CH3C(CH2)NH2/Cu(111); detailed balance with unit sticking on rev-vdW-DF2 (remark: this method missed its lab check on binding energies); common logarithm of the desorption rate coefficient k_des in s⁻¹ at 200 °C 8.1; common logarithm of the desorption rate coefficient k_des in s⁻¹ at 300 °C 9.5; common logarithm of the desorption rate coefficient k_des in s⁻¹ at 400 °C 10.5
Al/Ir-terminated IrAl(110) with adsorbed CH3C(O)CHCCH2; detailed balance with unit sticking on rev-vdW-DF2 (remark: this method missed its lab check on binding energies); common logarithm of the desorption rate coefficient k_des in s⁻¹ at 200 °C -9.1; common logarithm of the desorption rate coefficient k_des in s⁻¹ at 300 °C -4.1; common logarithm of the desorption rate coefficient k_des in s⁻¹ at 400 °C -0.6
MoOF/Mo(321); detailed balance with unit sticking on rev-vdW-DF2 (remark: this method missed its lab check on binding energies); common logarithm of the desorption rate coefficient k_des in s⁻¹ at 200 °C -49.2; common logarithm of the desorption rate coefficient k_des in s⁻¹ at 300 °C -37.4; common logarithm of the desorption rate coefficient k_des in s⁻¹ at 400 °C -29.1
Co(acac)3 adsorbed on Si-terminated CoSi2(111), acac: acetylacetonate; detailed balance with unit sticking on optB88-vdW//rev-vdW-DF2 (remark: the same calculation in rev-vdW-DF2 missed its lab check on binding energies); common logarithm of the desorption rate coefficient k_des in s⁻¹ at 200 °C 9.8; common logarithm of the desorption rate coefficient k_des in s⁻¹ at 300 °C 11.8; common logarithm of the desorption rate coefficient k_des in s⁻¹ at 400 °C 13.1
BH2OH/W(110); detailed balance with unit sticking on RPBE//rev-vdW-DF2 (remark: the same calculation in rev-vdW-DF2 missed its lab check on binding energies); common logarithm of the desorption rate coefficient k_des in s⁻¹ at 200 °C 0.3; common logarithm of the desorption rate coefficient k_des in s⁻¹ at 300 °C 3.4; common logarithm of the desorption rate coefficient k_des in s⁻¹ at 400 °C 5.5
HI on Ni-terminated δ-Ni2Si(100), indexed with b < a < c; detailed balance with unit sticking on optB88-vdW//rev-vdW-DF2 (remark: the same calculation in rev-vdW-DF2 missed its lab check on binding energies); common logarithm of the desorption rate coefficient k_des in s⁻¹ at 200 °C 7.0; common logarithm of the desorption rate coefficient k_des in s⁻¹ at 300 °C 8.3; common logarithm of the desorption rate coefficient k_des in s⁻¹ at 400 °C 9.1
adsorbed NO on Si-terminated NbSi2(10-12); detailed balance with unit sticking on r²SCAN+rVV10//rev-vdW-DF2 (remark: the same calculation in rev-vdW-DF2 missed its lab check on binding energies; the surface itself rearranges; some starts fell apart, so it may be short-lived); common logarithm of the desorption rate coefficient k_des in s⁻¹ at 200 °C -12.4; common logarithm of the desorption rate coefficient k_des in s⁻¹ at 300 °C -7.2; common logarithm of the desorption rate coefficient k_des in s⁻¹ at 400 °C -3.7
HCHO/Rh(211); detailed balance with unit sticking on optB88-vdW//rev-vdW-DF2 (remark: the same calculation in rev-vdW-DF2 missed its lab check on binding energies); common logarithm of the desorption rate coefficient k_des in s⁻¹ at 200 °C 2.1; common logarithm of the desorption rate coefficient k_des in s⁻¹ at 300 °C 4.5; common logarithm of the desorption rate coefficient k_des in s⁻¹ at 400 °C 6.3
Al(N(CH3)2)2I* on Al-terminated Al3Ta(110); detailed balance with unit sticking on rev-vdW-DF2 (remark: this method missed its lab check on binding energies); common logarithm of the desorption rate coefficient k_des in s⁻¹ at 200 °C -13.2; common logarithm of the desorption rate coefficient k_des in s⁻¹ at 300 °C -7.4; common logarithm of the desorption rate coefficient k_des in s⁻¹ at 400 °C -3.4
SiH3I adsorbate on (021)-oriented C49 TiSi2 terminated by its Si plane (lattice constants a < c < b); detailed balance with unit sticking on r²SCAN+rVV10//rev-vdW-DF2 (remark: the same calculation in rev-vdW-DF2 missed its lab check on binding energies; some starts fell apart, so it may be short-lived); common logarithm of the desorption rate coefficient k_des in s⁻¹ at 200 °C 12.8; common logarithm of the desorption rate coefficient k_des in s⁻¹ at 300 °C 13.4; common logarithm of the desorption rate coefficient k_des in s⁻¹ at 400 °C 13.7
CO/Co(0001); detailed balance with unit sticking on RPBE//rev-vdW-DF2 (remark: the same calculation in rev-vdW-DF2 missed its lab check on binding energies); common logarithm of the desorption rate coefficient k_des in s⁻¹ at 200 °C 3.2; common logarithm of the desorption rate coefficient k_des in s⁻¹ at 300 °C 5.3; common logarithm of the desorption rate coefficient k_des in s⁻¹ at 400 °C 6.8
Al(N(CH3)2)I2 adsorbed on Al-terminated γ-TiAl(110); detailed balance with unit sticking on rev-vdW-DF2 (remark: this method missed its lab check on binding energies; some starts fell apart, so it may be short-lived); common logarithm of the desorption rate coefficient k_des in s⁻¹ at 200 °C -8.3; common logarithm of the desorption rate coefficient k_des in s⁻¹ at 300 °C -3.6; common logarithm of the desorption rate coefficient k_des in s⁻¹ at 400 °C -0.4
CH3CCH/Ru(10-11); detailed balance with unit sticking on r²SCAN+rVV10//rev-vdW-DF2 (remark: the same calculation in rev-vdW-DF2 missed its lab check on binding energies); common logarithm of the desorption rate coefficient k_des in s⁻¹ at 200 °C -21.0; common logarithm of the desorption rate coefficient k_des in s⁻¹ at 300 °C -14.3; common logarithm of the desorption rate coefficient k_des in s⁻¹ at 400 °C -9.7
CH3I adsorbed on θ-CuAl2(001) with Al termination; detailed balance with unit sticking on rev-vdW-DF2 (remark: this method missed its lab check on binding energies); common logarithm of the desorption rate coefficient k_des in s⁻¹ at 200 °C 9.6; common logarithm of the desorption rate coefficient k_des in s⁻¹ at 300 °C 10.4; common logarithm of the desorption rate coefficient k_des in s⁻¹ at 400 °C 10.9
Al/Co-terminated CoAl(110) with adsorbed N2; detailed balance with unit sticking on rev-vdW-DF2 (remark: this method missed its lab check on binding energies); common logarithm of the desorption rate coefficient k_des in s⁻¹ at 200 °C 6.2; common logarithm of the desorption rate coefficient k_des in s⁻¹ at 300 °C 7.8; common logarithm of the desorption rate coefficient k_des in s⁻¹ at 400 °C 8.9
WOF3 on tetragonal WSi2(112) with Si termination; detailed balance with unit sticking on r²SCAN+rVV10//rev-vdW-DF2 (remark: the same calculation in rev-vdW-DF2 missed its lab check on binding energies; some starts fell apart, so it may be short-lived); common logarithm of the desorption rate coefficient k_des in s⁻¹ at 200 °C -19.1; common logarithm of the desorption rate coefficient k_des in s⁻¹ at 300 °C -12.5; common logarithm of the desorption rate coefficient k_des in s⁻¹ at 400 °C -7.9
adsorbed SiCl2 on Si-terminated NiSi2(111); detailed balance with unit sticking on rev-vdW-DF2 (remark: this method missed its lab check on binding energies); common logarithm of the desorption rate coefficient k_des in s⁻¹ at 200 °C -0.9; common logarithm of the desorption rate coefficient k_des in s⁻¹ at 300 °C 2.1; common logarithm of the desorption rate coefficient k_des in s⁻¹ at 400 °C 4.2
Si2H6 adsorbed on Sc/Si-terminated ScSi(010) (axes c < a < b); detailed balance with unit sticking on rev-vdW-DF2 (remark: this method missed its lab check on binding energies); common logarithm of the desorption rate coefficient k_des in s⁻¹ at 200 °C -2.3; common logarithm of the desorption rate coefficient k_des in s⁻¹ at 300 °C 1.1; common logarithm of the desorption rate coefficient k_des in s⁻¹ at 400 °C 3.5
Ni/Si-terminated NiSi(111) with adsorbed I2; detailed balance with unit sticking on r²SCAN+rVV10//rev-vdW-DF2 (remark: the same calculation in rev-vdW-DF2 missed its lab check on binding energies; some starts fell apart, so it may be short-lived); common logarithm of the desorption rate coefficient k_des in s⁻¹ at 200 °C 4.7; common logarithm of the desorption rate coefficient k_des in s⁻¹ at 300 °C 6.5; common logarithm of the desorption rate coefficient k_des in s⁻¹ at 400 °C 7.7
MoOI3 on tetragonal MoSi2(112) with Si termination; detailed balance with unit sticking on rev-vdW-DF2 (remark: this method missed its lab check on binding energies; some starts fell apart, so it may be short-lived); common logarithm of the desorption rate coefficient k_des in s⁻¹ at 200 °C -22.8; common logarithm of the desorption rate coefficient k_des in s⁻¹ at 300 °C -15.5; common logarithm of the desorption rate coefficient k_des in s⁻¹ at 400 °C -10.3
BF3/Ir(211); detailed balance with unit sticking on rev-vdW-DF2 (remark: this method missed its lab check on binding energies); common logarithm of the desorption rate coefficient k_des in s⁻¹ at 200 °C 12.5; common logarithm of the desorption rate coefficient k_des in s⁻¹ at 300 °C 12.8; common logarithm of the desorption rate coefficient k_des in s⁻¹ at 400 °C 12.9
SiH2I2 adsorbed on Si-terminated IrSi(011) (axes b < a < c); detailed balance with unit sticking on optB88-vdW//rev-vdW-DF2 (remark: the same calculation in rev-vdW-DF2 missed its lab check on binding energies; some starts fell apart, so it may be short-lived); common logarithm of the desorption rate coefficient k_des in s⁻¹ at 200 °C 8.7; common logarithm of the desorption rate coefficient k_des in s⁻¹ at 300 °C 10.0; common logarithm of the desorption rate coefficient k_des in s⁻¹ at 400 °C 10.9
NH3/Ni(111); detailed balance with unit sticking on RPBE//rev-vdW-DF2 (remark: the same calculation in rev-vdW-DF2 missed its lab check on binding energies); common logarithm of the desorption rate coefficient k_des in s⁻¹ at 200 °C 11.1; common logarithm of the desorption rate coefficient k_des in s⁻¹ at 300 °C 11.8; common logarithm of the desorption rate coefficient k_des in s⁻¹ at 400 °C 12.2
SiClF3 adsorption on Si-terminated MnP-type RhSi(011), axes ordered b < a < c; detailed balance with unit sticking on optB88-vdW//rev-vdW-DF2 (remark: the same calculation in rev-vdW-DF2 missed its lab check on binding energies); common logarithm of the desorption rate coefficient k_des in s⁻¹ at 200 °C 12.0; common logarithm of the desorption rate coefficient k_des in s⁻¹ at 300 °C 12.5; common logarithm of the desorption rate coefficient k_des in s⁻¹ at 400 °C 12.8